Calculated properties

r²SCAN+rVV10 run on antipolar o-ZrO2 (100) film (Pbca, freestanding, 2 cation layers thick), Miller indices referred to a 10.1 × 5.3 × 5.1 Å cell, clean surface (remark: this method missed its lab check) finished: cation layer 1–2 spacing change vs. bulk (layer 1 at surface, avg. of both sides) = -6.8 %